First-principles data

At the r2SCAN+rVV10 with HSE06 band edges level, X$_1$-La$_2$SiO$_5$(100) contacted by face-centered cubic Ag(111) (remark: this method failed a lab check: a barrier's change between two metals on one substrate) shows an electron barrier of 2.91 eV and a hole barrier of 3.33 eV.
At the r2SCAN+rVV10 level, cubic LuMg(100) deposited on cubic FeCo(110) shows a work of separation of 3.33 J/m², a shortest distance across of 2.51 Å and a contact potential of -1.78 eV.
According to r2SCAN+rVV10 with HSE06 band edges, a monoclinic InTaO$_4$(110)/orthorhombic Cs$_2$S$_3$(010) junction has a valence offset (film less substrate) of -3.30 eV and a conduction offset (film less substrate) of -0.358 eV.
At the r2SCAN+rVV10 level, tetragonal ZnSnP$_2$(110) deposited on cubic NaCl(110), fit 2 shows a work of separation of 0.698 J/m², a shortest distance across of 2.65 Å and an interface dipole of 1.36 eV.
At the r2SCAN with HSE06 band edges level, SiO$_2$ with an Al$_3$Mo overlayer (remark: a learned potential made the glass; doubtful) shows a hole barrier of 5.29 eV.
According to r2SCAN+rVV10, silicon monoselenide (#62) has a formation energy of 0.0 eV per atom.
At the r2SCAN+rVV10 with HSE06 band edges level, a cubic SrTiO$_3$(110)/cubic GaN(110) junction shows a valence offset (film less substrate) of -1.36 eV and a conduction offset (film less substrate) of -1.03 eV. When the interface of GaN with SrTiO3 is measured, the valence band offset is 0.1 eV (GaN's edge is the higher, MBE film, XPS) and the conduction band offset is 0.2 eV (GaN's edge is the higher, MBE film, XPS).
According to r2SCAN+rVV10, rhombohedral Zr$_3$O(10-11) deposited on orthorhombic PtSi(011) has a work of separation of 3.53 J/m², a shortest distance across of 2.61 Å and a contact potential of -1.77 eV.